rhombohedral Ca$_{3}$Cd(CO$_{3}$)$_{4}$ (No. 155) | hybrid DFT (HSE06) | calculated band gap: 5.3 eV
K3AgU2S6 (C2/m) | hybrid DFT (HSE06) | calculated band gap: 2.2 eV
trigonal MnUCl$_{6}$ (No. 163) | hybrid DFT (HSE06) | calculated band gap: 3.0 eV
tetragonal ScZr$_{2}$InB (No. 123) | DFT (r2SCAN) | calculated band gap: 0.0 eV
orthorhombic C$_{5}$H$_{6}$O$_{3}$ (No. 19) | hybrid DFT (HSE06) | calculated band gap: 6.3 eV
C11H9NO2Se (P-1) | hybrid DFT (HSE06) | calculated band gap: 4.8 eV
orthorhombic Zr$_{3}$Cu$_{9}$Al$_{2}$ (No. 71) | DFT (r2SCAN) | calculated band gap: 0.0 eV
monoclinic C$_{4}$H$_{2}$Ag$_{2}$O$_{4}$ (No. 14) | hybrid DFT (HSE06) | calculated band gap: 3.0 eV